formula; space group; theory; modulus of rigidity (G) [GPa]; E [GPa]
Tm2SiO5; P-1; DFT (r2SCAN); 76; 195
RbZrTi4NbSi10As2; Pmm2; DFT (r2SCAN); 66; 162
barium niobium oxide (BaNb2O6); P-31m; DFT (r2SCAN); 35; 95
dysprosium nickel silicide (Dy6Ni16Si7); Fm-3m; DFT (r2SCAN); 73; 190
Dy-Lu-Ir-In compound Dy5Lu3Ir2In2; F-43m; DFT (r2SCAN); 34; 88
ordered In0.8Ga0.2As; Imm2; r²SCAN+rVV10; 31; 81
nickel tin antimonide (Ni4Sn3Sb); Pmm2; r²SCAN+rVV10; 61; 158
LiBa8Mg2MnMo4O24; I4/mmm; r²SCAN+U; 65; 166
Ba3Tb2O4(O2)2; Cmce; DFT (r2SCAN); 32; 85
ordered PbMg0.5Zn3.5SnO4; P1; r²SCAN+rVV10; 18; 49
NbP; I41md; DFT (r2SCAN); 116; 291
Ga12SbAs2P9; Cm; r²SCAN+rVV10; 52; 130
PdPtTlIn; Cmcm; DFT (PBEsol); 28; 79
copper beryllium aluminum oxide (Cu3Be4Al5O16); P-1; r²SCAN+U; 142; 352
aluminum iridium oxide (AlIr2O6); Pbcn; DFT (r2SCAN); 106; 277
CsPd15BS2; P1; DFT (r2SCAN); 26; 69
BaPd2Pt6HgSi8; P1; DFT (r2SCAN); 52; 138
CsGaGe4Se10; I-4; r²SCAN+rVV10; 6; 16
magnesium rhodium silicide (MgRhSi); Pnma; DFT (r2SCAN); 58; 151
Hf2ReIr; P4/mmm; DFT (r2SCAN); 108; 280
Li18BeZn5P3; P31m; DFT (PBEsol); 32; 77
Ni3Be2; R-3m; DFT (PBEsol); 88; 230
Sc4GeSe3; I4/mmm; DFT (r2SCAN); 56; 138
thorium germanide (Th5Ge3); P63/mcm; DFT (r2SCAN); 42; 108
BaTiF6; R-3m; DFT (r2SCAN); 27; 70
Ba2Ta7O8S2; I4/mmm; DFT (r2SCAN); 89; 220
lanthanum copper telluride (LaCuTe2); Pnma; r²SCAN+rVV10; 11; 30
scandium tungsten oxide (Sc2W3O12); Ia-3d; DFT (r2SCAN); 25; 63
TaNbO5; P21/m; DFT (r2SCAN); 60; 163
KZrO2; R-3m; DFT (r2SCAN); 68; 169
ordered CsIn0.5Al0.5F3; Fm-3m; DFT (r2SCAN); 15; 41
strontium hafnium nitride (SrHf2N3); P-3m1; r²SCAN+rVV10; 145; 351